First-principles data

Q: What does HSE06 give for CoSI (C2/m)?
A: The computed smallest direct gap is 1.69 eV, the computed fundamental gap including spin–orbit effects is 1.13 eV and the computed smallest same-k valence-to-conduction gap with SOC is 1.64 eV.

Task: estimate the r²SCAN result for AuPdSc2 (Fm-3m).
Answer: V/N 19 Å3/atom

Task: estimate the HSE06 result for C8H16N2O8S2 (P-1).
Answer: computed bandgap energy 4.7 eV

Q: What does r²SCAN give for Ga5PdLa3O14 (P321)?
A: The ΔE(VB1–VB2) is 0.00 eV.

Task: estimate the r2SCAN+rVV10 shifted to the HSE06 gap result for MnGdTlSe3 (Cmcm).
Answer: long-wavelength refractive index 2.64, ion-clamped dielectric constant 6.99, n at 589 nm 2.90, birefringence Δn at long wavelengths 0.122, birefringence value (Δn) at λ = 589 nm 0.176 and direct absorption edge (α = 1 μm⁻¹) 2.66 eV

Q: What does r²SCAN give for Al5Ru4Fe (P4/mmm)?
A: The relative change in magnetic moment per unit volumetric strain, (dM/M)/(dV/V) is 0.98 and the inverse volume compressibility is 196 GPa.

Q: What does r2SCAN+U shifted to the HSE06 gap give for BaMnS2O8 (C2/m)?
A: The direct absorption edge (α = 1 μm⁻¹) is 6.74 eV, the computed absorption onset relative to the band gap is 0.83 eV, the direct absorption edge (α = 10 μm⁻¹) is 7.95 eV, the direct absorption coefficient at 589 nm is 0.00 per μm and the photovoltaic efficiency limit of a 0.5 μm film from direct optical transitions is 0.0 %.

Q: What does r²SCAN give for Ca3SiO4Cl2 (P2_1/c)?
A: The C46 is -2.1 GPa.

Q: What does r²SCAN give for MgY3Ca3S8 (R-3m)?
A: The ρ × λ (worst axis) is 41.1 ×10⁻¹⁶ Ω m².

Q: What does r2SCAN+rVV10 give for C4H8CuF2N2O2 (P2_1/c)?
A: The ΔHf is -0.6 eV atom⁻¹.

Q: What does r2SCAN+U give for ZrFe2F8 (C2/m)?
A: The minimum iron–fluorine bond distance d_min is 1.98 angstrom and the minimum zirconium–fluorine bond distance d_min is 2.01 angstrom.

Q: What does r2SCAN+rVV10 give for C10H8Cl4CuN2 (P-1)?
A: The V/N is 12 Å3/atom.